Q: What does HSE06 hybrid DFT give for the (101) surface of Ta5W4Cu (space group P4/mmm) (12.6 Å film)?
A: The calculated VBM–CBM gap is 0.00 eV.